crystal, symmetry, case, method, remark, ⁶⁹Ga isotropic hyperfine coupling [MHz], dipolar hyperfine coupling T(⁶⁹Ga) (A∥ = A_iso + 2T) [MHz]
GaN, -, "antisite N on the Ga sublattice, charge -2, spin 1, about C1 symmetry, nucleus: Ga with 4 N at 1.91 to 1.94 Å, 2.72 Å from the atom with the most spin", HSE06, the state is in doubt; the ground state is unsure; the isotropic part lacks core polarization, 136, 10.8
GaAs, -, "interstitial Fe atom, charge +1, spin 3/2, about C3v symmetry, nucleus: Ga with 4 As at 2.45 to 2.47 Å, 4.74 Å from the atom with the most spin, mean of 3 alike", r²SCAN on HSE06 geometries, the isotropic part lacks core polarization; in a test radical the isotropic part was over 25% off the all-electron value, 5.44, 0.53
beta-Ga2O3, C2/m, "Be on Ga's site next to F on O's site, charge +1, spin 1/2, on the Ga site with 4 O at a mean 1.84 Å and the O site with 3 Ga at a mean 1.91 Å, about C1 symmetry, nucleus: Ga with 4 O at 1.83 to 1.87 Å, 3.25 Å from the atom with the most spin", DD-PBE0 on HSE06 geometries, the isotropic part lacks core polarization, -23.7, 0.52
zinc-blende GaP, F-43m, "Sb on Ga's site, charge -1, spin 1/2, about C3v symmetry, nucleus: Ga with 4 P at 2.36 Å, 8.34 Å from the atom with the most spin, mean of 3 alike", PBEsol on HSE06 geometries, the isotropic part lacks core polarization, 53.5, 1.32